DFT results

the hcp Ru Σ7 (21-30)[0001] symmetric tilt GB with Ag at the boundary (solute in place of Ru, solute density per area 1.64 nm⁻²) was studied in r²SCAN + Landauer transport (remark: this method missed its lab check on pure metals' clean boundaries; may not be converged), where its solute-induced increase in specific grain boundary resistance equals 0.157 fΩ m², its resistance-area product equals 0.733 fΩ m², its mean reflection coefficient for electrons equals 51.8 % and its specific Landauer conductance (per unit area) equals 0.7068 ×10¹⁵ S/m². Within LAK + Landauer transport, C at the Σ3 (112) symmetric tilt boundary with a [1-10] tilt axis in fcc copper (solute in interstitial positions, 3.19 per nm² of boundary area) (remark: the same calculation in r2SCAN missed its lab check on pure metals' clean boundaries; may not be converged) is found to have a solute-induced increase in specific grain boundary resistance of 0.306 fΩ m², a resistance-area product of 0.415 fΩ m², a mean reflection coefficient for electrons of 31.8 % and a specific Landauer conductance (per unit area) of 0.7670 ×10¹⁵ S/m². Within PBEsol + Landauer transport, the N-doped Σ3 (111)[1-10] coherent twin grain boundary of fcc Rh (solute in interstitial positions, 1.33 per nm² of boundary area) (remark: the same calculation in r2SCAN missed its lab check on pure metals' clean boundaries; the solute hardly binds there; the solute's site lies off the boundary plane; may not be converged) is found to have a solute-induced increase in specific grain boundary resistance of 0.0427 fΩ m², a resistance-area product of 0.121 fΩ m², a mean reflection coefficient for electrons of 21.0 % and a specific Landauer conductance (per unit area) of 1.740 ×10¹⁵ S/m². Within r²SCAN + Landauer transport, a symmetric Σ5 [001] tilt grain boundary on the (310) plane of CsCl-type NiAl containing W in place of Al (boundary loaded with 3.86 solute atoms per nm²) (remark: this method missed its lab check on pure metals' clean boundaries; the solute changed the boundary's structure; may not be converged) is found to have a solute-induced increase in specific grain boundary resistance of 0.353 fΩ m², a resistance-area product of 0.928 fΩ m², a mean reflection coefficient for electrons of 48.1 % and a specific Landauer conductance (per unit area) of 0.5189 ×10¹⁵ S/m². N at the symmetric Σ9 (114)[1-10] tilt GB in Mo (bcc) (solute in interstitial positions, 4.75 per nm² of boundary area) was studied in PBEsol + Landauer transport (remark: the same calculation in r2SCAN missed its lab check on pure metals' clean boundaries), where its solute-induced increase in specific grain boundary resistance equals 0.223 fΩ m², its resistance-area product equals 1.06 fΩ m², its mean reflection coefficient for electrons equals 57.4 % and its specific Landauer conductance (per unit area) equals 0.5392 ×10¹⁵ S/m². Co substituting for Ru at the Σ3 (112)[1-10] symmetric tilt grain boundary in CsCl-type RuAl (1.15 solute atoms per nm²) was studied in PBEsol + Landauer transport (remark: the same calculation in r2SCAN missed its lab check on pure metals' clean boundaries; the functionals differ widely on the added resistance; what a magnetic solute adds depends strongly on the functional; the functionals differ on the solute's moment; may not be converged), where its solute-induced increase in specific grain boundary resistance equals 0.060 fΩ m², its resistance-area product equals 0.683 fΩ m², its mean reflection coefficient for electrons equals 48.2 % and its specific Landauer conductance (per unit area) equals 0.7068 ×10¹⁵ S/m². S at the Σ11 (113)[1-10] symmetric tilt grain boundary in fcc Ir (substituting for Ir, 8.16 solute atoms per nm²) was studied in PBEsol + Landauer transport (remark: the same calculation in r2SCAN missed its lab check on pure metals' clean boundaries; may not be converged), where its solute-induced increase in specific grain boundary resistance equals 0.508 fΩ m², its resistance-area product equals 0.787 fΩ m², its mean reflection coefficient for electrons equals 61.7 % and its specific Landauer conductance (per unit area) equals 0.7849 ×10¹⁵ S/m². Sn_Si substitution at the Σ11 (113)[1-10] STGB in CaF2-type CoSi2 (boundary loaded with 1.07 solute atoms per nm²) was studied in r²SCAN + Landauer transport (remark: this method missed its lab check on pure metals' clean boundaries; may not be converged), where its solute-induced increase in specific grain boundary resistance equals -0.030 fΩ m², its resistance-area product equals 1.95 fΩ m², its mean reflection coefficient for electrons equals 61.0 % and its specific Landauer conductance (per unit area) equals 0.3125 ×10¹⁵ S/m².